Calculated properties

Q: What does PBE0-D3(BJ)//ωB97X-D3(BJ) give for the gas-phase dissociative electron attachment e⁻ + Nb(vinyl)F4 → Nb(vinyl)F3⁻ + F (remark: not checked against measurements; a ground state's spin is unsure)?
A: The thermodynamic threshold (T = 0 K) is 3.99 eV.

Task: estimate the ωB97M-V//ωB97X-D3(BJ) result for the gas-phase dissociative ionization e⁻ + RhCp(CO) → Rh(CO) + Cp⁺ + 2 e⁻ (remark: not checked against measurements; unsure, as CCSD(T) disagrees; a ground state's spin is unsure).
Answer: thermodynamic threshold (T = 0 K) 11.16 eV

Task: estimate the PBE0-D3(BJ)//ωB97X-D3(BJ) result for the gas-phase dissociative ionization e⁻ + GaH2Me → GaH2⁺ + CH3 + 2 e⁻ (remark: not checked against measurements).
Answer: thermodynamic threshold (T = 0 K) 10.17 eV

Q: What does ωB97M-V//ωB97X-D3(BJ) give for the gas-phase dissociative ionization e⁻ + CuCl(PMe3) → CuCl + PMe3⁺ + 2 e⁻ (remark: not checked against measurements)?
A: The thermodynamic threshold (T = 0 K) is 9.98 eV.

Q: What does r2SCAN-D4//ωB97X-D3(BJ) give for the gas-phase dissociative ionization e⁻ + NbO2Br → NbOBr⁺ + O + 2 e⁻ (remark: not checked against measurements)?
A: The thermodynamic threshold (T = 0 K) is 14.62 eV.

Q: What does PBE0-D3(BJ)//ωB97X-D3(BJ) give for the gas-phase dissociative ionization e⁻ + Mo(NtBu)2(NH2)2 → Mo(NtBu)2(NH2) + NH2⁺ + 2 e⁻ (remark: not checked against measurements)?
A: The thermodynamic threshold (T = 0 K) is 14.65 eV.

Q: What does B2GP-PLYP-D3(BJ)//ωB97X-D3(BJ) give for the gas-phase dissociative ionization e⁻ + iPrNH2 → iPr⁺ + NH2 + 2 e⁻ (parent molecule: isopropylamine) (remark: this method's mean absolute error is over its lab check's limit)?
A: The thermodynamic threshold (T = 0 K) is 10.83 eV.

Task: estimate the PBE0-D3(BJ)//ωB97X-D3(BJ) result for the gas-phase dissociative electron attachment e⁻ + SH(NEtMe) → S(NEtMe)⁻ + H (remark: not checked against measurements).
Answer: thermodynamic threshold (T = 0 K) 1.70 eV